Simulation summary

We ran HSE06 hybrid DFT on orthorhombic In2BiPO8 in Immm (remark: doubtful: the cell and its end members may not have kept one structure) and found that its energy of mixing from InBiO4 and InPO4 in the Cmmm structure is 39.31 meV/atom.